Calculated properties

- HfCl4 adsorbed on a free monolayer of MoS2, with one top S in 16 missing, coverage 0.72 per nm², intact: r²SCAN+rVV10 adsorption-induced deformation energy of the surface 0.00 eV, ΔE_def of the adsorbate 0.02 eV, adsorbate-surface interaction energy E_int at the adsorbed geometry -0.54 eV, nonlocal dispersion component of E_ads -0.38 eV, ZPE change on adsorption 0.01 eV, highest normal-mode wavenumber of the adsorbate in the harmonic approximation 395 cm⁻¹
- Ti(OMe)4 adsorbed on bare cubic TaN(100), distorted, 0.65 intact molecules per nm²: r²SCAN+rVV10 (remark: the thin slab distorts; the surface is metastable, as it has a lower form) adsorption-induced deformation energy of the surface 1.15 eV, ΔE_def of the adsorbate 3.61 eV, adsorbate-surface interaction energy E_int at the adsorbed geometry -10.07 eV, nonlocal dispersion component of E_ads -1.01 eV
- ZrCl4 adsorbed on Cl-terminated Si(111), with one Cl on each top Si atom, 0.87 intact molecules per nm²: r²SCAN+rVV10 adsorption-induced deformation energy of the surface 0.00 eV, ΔE_def of the adsorbate 0.00 eV, adsorbate-surface interaction energy E_int at the adsorbed geometry -0.34 eV, nonlocal dispersion component of E_ads -0.25 eV, ZPE change on adsorption 0.01 eV, highest normal-mode wavenumber of the adsorbate in the harmonic approximation 426 cm⁻¹
- hexafluorobutadiene adsorbed on a free sheet of graphene, 0.77 intact molecules per nm²: r²SCAN+rVV10 adsorption-induced deformation energy of the surface 0.00 eV, ΔE_def of the adsorbate 0.06 eV, adsorbate-surface interaction energy E_int at the adsorbed geometry -0.55 eV, nonlocal dispersion component of E_ads -0.35 eV
- adsorbed SnCl4 on hydroxylated alpha-Al2O3(0001), 15.3 bridging OH/nm², 0.73 intact molecules per nm²: r²SCAN+rVV10 (remark: a bond of the surface opens) adsorption-induced deformation energy of the surface 1.14 eV, ΔE_def of the adsorbate 2.13 eV, adsorbate-surface interaction energy E_int at the adsorbed geometry -4.40 eV, nonlocal dispersion component of E_ads -0.49 eV, ZPE change on adsorption 0.03 eV, highest normal-mode wavenumber of the adsorbate in the harmonic approximation 350 cm⁻¹
- O3 on an amorphous SiO2 surface with an Si-CH3 density of 4.1 nm⁻², 0.69 intact molecules per nm²: r²SCAN+rVV10 (remark: one small patch, and a learned potential made the glass; at best metastable, as a reacted form is lower in r2SCAN+rVV10) adsorption-induced deformation energy of the surface 0.01 eV, ΔE_def of the adsorbate 0.00 eV, adsorbate-surface interaction energy E_int at the adsorbed geometry -0.37 eV, nonlocal dispersion component of E_ads -0.21 eV, ZPE change on adsorption 0.03 eV, highest normal-mode wavenumber of the adsorbate in the harmonic approximation 1238 cm⁻¹
- AlMe2Cl adsorbed on fluorinated monoclinic HfO2(-111), with 18.3 F per nm², coverage 0.76 per nm², intact: r²SCAN+rVV10 (remark: the surface is metastable, as it has a lower form; a bond of the surface opens) adsorption-induced deformation energy of the surface 1.05 eV, ΔE_def of the adsorbate 0.61 eV, adsorbate-surface interaction energy E_int at the adsorbed geometry -3.13 eV, nonlocal dispersion component of E_ads -0.42 eV
- HCl adsorbed on Ru(0001) bearing a monolayer H overlayer in fcc hollows, 0.99 intact molecules per nm²: r²SCAN+rVV10 adsorption-induced deformation energy of the surface 0.00 eV, ΔE_def of the adsorbate 0.00 eV, adsorbate-surface interaction energy E_int at the adsorbed geometry -0.18 eV, nonlocal dispersion component of E_ads -0.11 eV, ZPE change on adsorption 0.01 eV, highest normal-mode wavenumber of the adsorbate in the harmonic approximation 2844 cm⁻¹
- PhSH adsorbed on bare Co(0001), coverage 1.19 per nm², intact: r²SCAN+rVV10 (remark: at best metastable, as a reacted form is lower in r2SCAN+rVV10) adsorption-induced deformation energy of the surface 0.25 eV, ΔE_def of the adsorbate 0.98 eV, adsorbate-surface interaction energy E_int at the adsorbed geometry -3.43 eV, nonlocal dispersion component of E_ads -0.86 eV
- GaBr3 adsorbed on the clean Cu(111) surface, 1.14 intact molecules per nm²: r²SCAN+rVV10 (remark: at best metastable, as a reacted form is lower in r2SCAN+rVV10) adsorption-induced deformation energy of the surface 0.17 eV, ΔE_def of the adsorbate 1.19 eV, adsorbate-surface interaction energy E_int at the adsorbed geometry -3.67 eV, nonlocal dispersion component of E_ads -0.62 eV, ZPE change on adsorption 0.00 eV, highest normal-mode wavenumber of the adsorbate in the harmonic approximation 246 cm⁻¹
- SiHMe3 adsorbed on bare anatase TiO2(101), coverage 0.86 per nm², intact: r²SCAN+rVV10 adsorption-induced deformation energy of the surface 0.06 eV, ΔE_def of the adsorbate 0.04 eV, adsorbate-surface interaction energy E_int at the adsorbed geometry -0.82 eV, nonlocal dispersion component of E_ads -0.31 eV
- ZnEt2 adsorbed on bare bixbyite Y2O3(111), 0.52 intact molecules per nm²: r²SCAN+rVV10 adsorption-induced deformation energy of the surface 0.22 eV, ΔE_def of the adsorbate 0.52 eV, adsorbate-surface interaction energy E_int at the adsorbed geometry -2.64 eV, nonlocal dispersion component of E_ads -0.52 eV
- adsorbed O2 on β-Ga2O3(010) after fluorination to 2.9 terminal plus 8.7 bridging F per nm², 0.73 intact molecules per nm²: r²SCAN+rVV10 (remark: the surface is metastable, as it has a lower form) adsorption-induced deformation energy of the surface 0.03 eV, ΔE_def of the adsorbate 0.00 eV, adsorbate-surface interaction energy E_int at the adsorbed geometry -0.34 eV, nonlocal dispersion component of E_ads -0.14 eV, ZPE change on adsorption 0.03 eV, highest normal-mode wavenumber of the adsorbate in the harmonic approximation 1619 cm⁻¹
- MeOH adsorbed on Ge(100)-(2×1), with one OH and one H on each dimer, and every OH on the same side of the row, 0.78 intact molecules per nm²: r²SCAN+rVV10 adsorption-induced deformation energy of the surface 0.06 eV, ΔE_def of the adsorbate 0.01 eV, adsorbate-surface interaction energy E_int at the adsorbed geometry -0.85 eV, nonlocal dispersion component of E_ads -0.16 eV, ZPE change on adsorption 0.06 eV, highest normal-mode wavenumber of the adsorbate in the harmonic approximation 3480 cm⁻¹
- HfCp2Me2 adsorbed on Si0.5Ge0.5(100)-(2×1), with one H on each dimer atom, 0.82 intact molecules per nm²: r²SCAN+rVV10 (remark: one random arrangement of the alloy) adsorption-induced deformation energy of the surface 0.01 eV, ΔE_def of the adsorbate 0.01 eV, adsorbate-surface interaction energy E_int at the adsorbed geometry -0.56 eV, nonlocal dispersion component of E_ads -0.47 eV
- ZnMe2 adsorbed on bare NiSi(010), in the setting Pnma, whose b is the shortest axis, 0.89 intact molecules per nm²: r²SCAN+rVV10 (remark: the thin slab distorts; the surface is metastable, as it has a lower form; at best metastable, as a reacted form is lower in r2SCAN+rVV10) adsorption-induced deformation energy of the surface 0.25 eV, ΔE_def of the adsorbate 1.19 eV, adsorbate-surface interaction energy E_int at the adsorbed geometry -2.48 eV, nonlocal dispersion component of E_ads -0.40 eV
- nitrogen adatom on the bare monoclinic ZrO2 (-111) facet, θ = 0.75 nm⁻²: r²SCAN+rVV10 (remark: a bond of the surface opens) adsorption-induced deformation energy of the surface 3.49 eV, adsorbate-surface interaction energy E_int at the adsorbed geometry -5.56 eV, nonlocal dispersion component of E_ads -0.09 eV, ZPE change on adsorption 0.11 eV, highest normal-mode wavenumber of the adsorbate in the harmonic approximation 1318 cm⁻¹
- PH3 on the unpassivated (10-10) face of wurtzite ZnO, 0.75 intact molecules per nm²: r²SCAN+rVV10 adsorption-induced deformation energy of the surface 0.28 eV, ΔE_def of the adsorbate 0.09 eV, adsorbate-surface interaction energy E_int at the adsorbed geometry -1.42 eV, nonlocal dispersion component of E_ads -0.17 eV, ZPE change on adsorption 0.09 eV, highest normal-mode wavenumber of the adsorbate in the harmonic approximation 2495 cm⁻¹
- HBr adsorbed on TiN(111), with a full layer of NH in the places of the next N, coverage 1.08 per nm², intact: r²SCAN+rVV10 (remark: an idealized termination; at best metastable, as a reacted form is lower in r2SCAN+rVV10) adsorption-induced deformation energy of the surface 0.06 eV, ΔE_def of the adsorbate 0.01 eV, adsorbate-surface interaction energy E_int at the adsorbed geometry -0.44 eV, nonlocal dispersion component of E_ads -0.15 eV, ZPE change on adsorption 0.03 eV, highest normal-mode wavenumber of the adsorbate in the harmonic approximation 2319 cm⁻¹
- SiMe4 adsorbed on bare CoSi2(111), ending in a Si-Co-Si trilayer, coverage 0.91 per nm², intact: r²SCAN+rVV10 adsorption-induced deformation energy of the surface 0.00 eV, ΔE_def of the adsorbate 0.00 eV, adsorbate-surface interaction energy E_int at the adsorbed geometry -0.38 eV, nonlocal dispersion component of E_ads -0.30 eV
- MeCHO adsorbed on W(110), with half a layer of O in threefold hollows (2×1), 0.88 intact molecules per nm²: r²SCAN+rVV10 adsorption-induced deformation energy of the surface 0.25 eV, ΔE_def of the adsorbate 2.91 eV, adsorbate-surface interaction energy E_int at the adsorbed geometry -4.92 eV, nonlocal dispersion component of E_ads -0.39 eV
- MgCp2 adsorbed on bare Mo(110), 0.89 intact molecules per nm²: r²SCAN+rVV10 (remark: partly dissociated, with a bond stretched by over 18%) adsorption-induced deformation energy of the surface 0.73 eV, ΔE_def of the adsorbate 5.23 eV, adsorbate-surface interaction energy E_int at the adsorbed geometry -8.74 eV, nonlocal dispersion component of E_ads -1.02 eV
- WF6 adsorbed on bare NiAl(110), coverage 1.08 per nm², intact: r²SCAN+rVV10 (remark: partly dissociated, with a bond stretched by over 18%; at best metastable, as a reacted form is lower in r2SCAN+rVV10) adsorption-induced deformation energy of the surface 0.54 eV, ΔE_def of the adsorbate 6.17 eV, adsorbate-surface interaction energy E_int at the adsorbed geometry -8.49 eV, nonlocal dispersion component of E_ads -0.47 eV
- HNEtMe adsorbed on β-Si3N4(0001) with 6.0 NH2 and 6.0 NH per nm², 0.67 intact molecules per nm²: r²SCAN+rVV10 adsorption-induced deformation energy of the surface 0.12 eV, ΔE_def of the adsorbate 0.01 eV, adsorbate-surface interaction energy E_int at the adsorbed geometry -0.57 eV, nonlocal dispersion component of E_ads -0.21 eV